Simulation summary

Formula	Space group	Functional	Plasma energy of the free electrons [eV]
Ca$_{2}$HgN	R$\bar{3}$m	r²SCAN+rVV10, from the optical spectrum	4.17
Ba$_{2}$BiO$_{6}$Pt	Fm$\bar{3}$m	r²SCAN, from the optical spectrum	3.19
Ba4Sb4I3	I4/mmm	r²SCAN, from the optical spectrum	4.44
AlGeNi$_{2}$	Fm$\bar{3}$m	r²SCAN, from the optical spectrum	6.44